Simulation summary

Crystal & System & Functional & Remark & Length of the new Si-O bond in the product [Å] & Length of the new H-O bond in the product [Å] \\
\hline
non-crystalline SiO$_2$ with 4.1 surface OH per nm² & reaction O-SiH2(NHtBu)* + H2O → O-SiH2(OH)* + tBuNH2 (co-reactant's ligand exchange; following O-H* + SiH2(NHtBu)2 → O-SiH2(NHtBu)* + tBuNH2; the grafted Si is bonded to one O of the surface), 1.45 nm² cell & r2SCAN+rVV10 & one patch of a glass that a learned potential made & 1.66 & 0.98 \\